Simulation summary

ZnTe [Cmcm], on the lattice of MnTe / DFT (PBEsol) (remark: doubtful) / average of the 8 shortest interatomic distances from the Zn site: 2.823 angstrom